IrCl3 + N2H4 → Ir(NH2)2Cl3 (gas phase, oxidative addition)
functional: CCSD(T)//ωB97X-D3(BJ)
remark: the same calculation in ωB97M-V missed its lab check on activation energies; DFT didn't confirm the whole path; part of the path wasn't followed, so the barrier may be higher; strong spin-orbit coupling is left out; its basis overbinds saddles with such heavy atoms, so the barrier is probably too low
transition-state enthalpy at 298 K (relative to the separated reactants, singlet path, step 2 of 2): -141.7 kJ/mol